Computed values

gaseous MnBr(CO)⁺, sextet, cation of: bromo(carbonyl)manganese by ωB97X-D3(BJ) -> Hirshfeld charge on Mn 0.75 e, Hirshfeld charge on Br -0.07 e, Hirshfeld fragment charge of CO 0.31 e, Hirshfeld spin density on Mn 4.75, Hirshfeld spin density on Br 0.19, Hirshfeld spin on the bound CO 0.07
gaseous MnCl(CO)4, name: tetracarbonylchloromanganese by ωB97X-D3(BJ) -> Hirshfeld charge on Mn 0.04 e, Hirshfeld charge on Cl -0.24 e, minimum Hirshfeld charge on a single CO ligand 0.01 e, max. signed Hirshfeld charge on one CO ligand 0.08 e
gaseous Mn(allyl), name: (allyl)manganese by ωB97X-D3(BJ) -> Hirshfeld charge on Mn 0.22 e, sum of Hirshfeld atomic charges over the allyl ligand -0.22 e, Hirshfeld spin density on Mn 5.69, Hirshfeld spin population on the allyl ligand 0.31
gaseous MnCl2⁺, quintet, cation of: manganese dichloride by ωB97X-D3(BJ) -> Hirshfeld charge on Mn 0.84 e, Hirshfeld charge per Cl atom 0.08 e, Hirshfeld spin density on Mn 4.12, Hirshfeld spin on each Cl -0.06
gaseous MnI2⁺, quintet, cation of: manganese diiodide by ωB97X-D3(BJ) -> Hirshfeld charge on Mn 0.69 e, Hirshfeld charge per I atom 0.16 e, Hirshfeld spin density on Mn 4.63, Hirshfeld spin on each I -0.32
gaseous Mn(OAc)⁻, sextet, anion of: (acetato)manganese by ωB97X-D3(BJ) -> Hirshfeld charge on Mn -0.38 e, Hirshfeld charge on the acetato ligand -0.62 e, Hirshfeld spin density on Mn 4.93, Hirshfeld spin population on the acetato ligand 0.07
gaseous MnI(CO)4⁺, sextet, cation of: tetracarbonyliodomanganese by ωB97X-D3(BJ) (remark: a ground state's spin is unsure) -> Hirshfeld charge on Mn 0.32 e, Hirshfeld charge on I -0.14 e, charge per CO ligand (Hirshfeld) 0.20 e, Hirshfeld spin density on Mn 4.51, Hirshfeld spin density on I 0.23, Hirshfeld spin population on each CO ligand 0.07
gaseous MnOF⁻, sextet, anion of: fluorooxomanganese by ωB97X-D3(BJ) -> Hirshfeld charge on Mn 0.16 e, Hirshfeld charge on O -0.70 e, Hirshfeld charge on F -0.46 e, Hirshfeld spin density on Mn 4.71, Hirshfeld spin density on O 0.20, Hirshfeld spin density on F 0.08
gaseous Mn(iPr-amd), name: (N,N'-diisopropylacetamidinato)manganese by ωB97X-D3(BJ) -> Hirshfeld charge on Mn 0.19 e, Hirshfeld charge on the N,N'-diisopropylacetamidinato ligand -0.19 e, Hirshfeld spin density on Mn 5.72, Hirshfeld spin population on the N,N'-diisopropylacetamidinato ligand 0.28
gaseous MnO(OH)⁺, quartet, cation of: hydroxooxomanganese by ωB97X-D3(BJ) -> Hirshfeld charge on Mn 1.01 e, Hirshfeld charge on the terminal O atom bonded to the central Mn -0.05 e, q$_{Hirshfeld}$(OH) 0.03 e, Hirshfeld spin density on Mn 3.56, Hirshfeld spin population on the terminal O atom bonded to the central Mn -0.68, Hirshfeld spin density on the hydroxide ligand 0.11
gaseous MnBr(CO)⁻, quartet, anion of: bromo(carbonyl)manganese by ωB97X-D3(BJ) (remark: the ion may have a lower form) -> Hirshfeld charge on Mn 0.02 e, Hirshfeld charge on Br -0.46 e, Hirshfeld fragment charge of CO -0.57 e, Hirshfeld spin density on Mn 3.67, Hirshfeld spin density on Br 0.07, Hirshfeld spin on the bound CO -0.74
gaseous MnH⁺, sextet, cation of: manganese monohydride by ωB97X-D3(BJ) -> Hirshfeld charge on Mn 1.04 e, Hirshfeld charge on H -0.04 e, Hirshfeld spin density on Mn 5.00, Hirshfeld spin density on H 0.00
gaseous MnBr3⁺, sextet, rearranged, cation of: manganese tribromide by ωB97X-D3(BJ) -> Hirshfeld charge on Mn 0.55 e, lowest Hirshfeld (stockholder) charge at any one bromine centre -0.11 e, most positive bromine Hirshfeld atomic charge 0.28 e, Hirshfeld spin density on Mn 4.70, minimum Br atomic spin population (Hirshfeld) 0.06, highest Hirshfeld atomic spin density on any Br atom 0.18
gaseous MnBr2, name: manganese dibromide by ωB97X-D3(BJ) -> Hirshfeld charge on Mn 0.51 e, Hirshfeld charge per Br atom -0.26 e, Hirshfeld spin density on Mn 4.76, Hirshfeld spin on each Br 0.12
gaseous MnH(CO)4, name: tetracarbonylhydridomanganese by ωB97X-D3(BJ) -> Hirshfeld charge on Mn 0.04 e, Hirshfeld charge on H -0.07 e, minimum Hirshfeld charge on a single CO ligand -0.01 e, max. signed Hirshfeld charge on one CO ligand 0.02 e
gaseous MnOBr2, name: dibromooxomanganese by ωB97X-D3(BJ) -> Hirshfeld charge on Mn 0.45 e, Hirshfeld charge on O -0.20 e, Hirshfeld charge per Br atom -0.12 e, Hirshfeld spin density on Mn 3.07, Hirshfeld spin density on O -0.20, Hirshfeld spin on each Br 0.07
gaseous MnCl, name: manganese monochloride by ωB97X-D3(BJ) -> Hirshfeld charge on Mn 0.34 e, Hirshfeld charge on Cl -0.34 e, Hirshfeld spin density on Mn 5.82, Hirshfeld spin density on Cl 0.18
gaseous MnI3, name: manganese triiodide by ωB97X-D3(BJ) -> Hirshfeld charge on Mn 0.30 e, lowest Hirshfeld (stockholder) charge at any one iodine centre -0.24 e, most positive iodine Hirshfeld atomic charge -0.03 e, Hirshfeld spin density on Mn 4.59, minimum I atomic spin population (Hirshfeld) -0.36, highest Hirshfeld atomic spin density on any I atom 0.14
gaseous MnO2F⁺, quartet, rearranged, cation of: fluorodioxomanganese by ωB97X-D3(BJ) -> Hirshfeld charge on Mn 0.93 e, lowest Hirshfeld (stockholder) charge at any one oxygen centre 0.14 e, most positive oxygen Hirshfeld atomic charge 0.15 e, Hirshfeld charge on F -0.23 e, Hirshfeld spin density on Mn 4.64, minimum O atomic spin population (Hirshfeld) -0.93
gaseous MnI3⁺, sextet, rearranged, cation of: manganese triiodide by ωB97X-D3(BJ) -> Hirshfeld charge on Mn 0.42 e, lowest Hirshfeld (stockholder) charge at any one iodine centre -0.07 e, most positive iodine Hirshfeld atomic charge 0.32 e, Hirshfeld spin density on Mn 4.67, minimum I atomic spin population (Hirshfeld) 0.08, highest Hirshfeld atomic spin density on any I atom 0.18
gaseous MnO2F⁻, quartet, anion of: fluorodioxomanganese by ωB97X-D3(BJ) (remark: a ground state's spin is unsure) -> Hirshfeld charge on Mn 0.36 e, Hirshfeld charge per O atom -0.50 e, Hirshfeld charge on F -0.36 e, Hirshfeld spin density on Mn 2.78, Hirshfeld spin on each O 0.08, Hirshfeld spin density on F 0.05
gaseous MnS⁻, septet, anion of: manganese monosulfide by ωB97X-D3(BJ) (remark: a ground state's spin is unsure) -> Hirshfeld charge on Mn -0.20 e, Hirshfeld charge on S -0.80 e, Hirshfeld spin density on Mn 5.74, Hirshfeld spin density on S 0.26
gaseous MnO3⁺, triplet, rearranged, cation of: manganese trioxide by ωB97X-D3(BJ) -> Hirshfeld charge on Mn 0.91 e, lowest Hirshfeld (stockholder) charge at any one oxygen centre -0.14 e, most positive oxygen Hirshfeld atomic charge 0.12 e, Hirshfeld spin density on Mn 3.45, minimum O atomic spin population (Hirshfeld) -0.71, highest Hirshfeld atomic spin density on any O atom -0.02